Cd12Se9Te2S in #8 was studied in Stillinger-Weber (force field), where its volume equals 28 Å3/atom.

The (11-20) surface of Ag2Cu2Al in R3m (8.4 Å film) was studied in EAM (force field), where its surface formation energy equals 1.2 J/m^2.

A neutral missing arsenic atom (site 2 of 2) in Pd2As in #157 (27-atom cell, As-rich) was studied in MACE-MPA-0 (machine-learned potential), where its E_f equals 1.1 eV.

Within vdW-DF-cx, HfZrN2 in C2/m is found to have a calculated bandgap energy of 0.0 eV.

Within SevenNet-l3i5 (machine-learned potential), a neutral oxygen interstitial defect in NbSiC2 in #186 (32-atom cell, from the pure elements) is found to have an E_f of 0.2 eV.

CuAl3(010) surface in #12 (9.8 Å film) was studied in DFT-LDA (remark: doubtful: it includes the strain energy of another functional's geometry), where its surface formation energy equals 1.1 J/m^2.

A neutral missing antimony atom (site 2 of 3) in ScSb3Se4Te2 in #8 (30-atom cell, from the pure elements) was studied in DFT-LDA (remark: doubtful: it includes the strain energy of another functional's geometry), where its E_f equals 2.2 eV.

HfMoN2(11-20) surface in #187 (5.9 Å film) was studied in GGA-PBEsol, where its E_vac − E_F equals 4.0 eV.

Within DFT-LDA, AlInO3(11-20) surface in #161 (10.4 Å film) is found to have a VBM depth below vacuum of 7.0 eV.

Within SevenNet-0 (machine-learned potential), substitutional nickel on the iron site in CrFeB4 in #187 (1 in 4) is found to have a ΔE_sub of 0.7 eV.

Within RPBE, CrIr3Si4 in #146 is found to have a calculated bandgap energy of 0.0 eV.

A (11-20)-oriented film of tantalum carbide (TaC) (about 11 Å thick) was studied in GGA-PBEsol, where its length of lattice vector a equals 2.860 Å, its b equals 5.236 Å, its average distance from each atom to its closest neighbor equals 2.170 Å and its vertical distance between the top and bottom atoms equals 8.813 Å.